DFT results

compound & symmetry & method & average volume per atom [Å³ per atom] \\
\hline
tetragonal Ir-Pt-Ni-Al compound Ir2PtNiAl2 & P4mm, tetragonal & r²SCAN & 13.3 \\